compound, space group, theory, remark, mixing energy relative to PbCd2S3 and PbCd2Se3 in the Imm2 structure [meV atom⁻¹]
PbCd2Se2S, Cm, hybrid DFT (HSE06), doubtful: it includes the strain energy of another functional's geometry, 0.755